DFT results

We ran DFT (LDA) on monoclinic (P21/c) Hf0.5Zr0.5O2 with Ba on 6.25% of the cation sites and compensating vacancies on 3.12% of the O sites (clamped to the polar phase's (001) plane at -2% biaxial strain, in its own lowest orientation, one quasi-random Hf15Zr15Ba2O62 cell) (remark: not checked against measurements) and found that its εr^S (static, mean) is 18.1, its clamped static out-of-plane κ for the long axis along the film normal and the 2-fold axis in the film plane is 16.0, its mean high-frequency relative permittivity is 5.16, its minimum principal static dielectric constant (clamped, constant strain) is 15.5, its intermediate principal static dielectric constant at constant strain is 19.1 and its maximum principal value of the clamped static dielectric tensor (constant strain) is 19.7.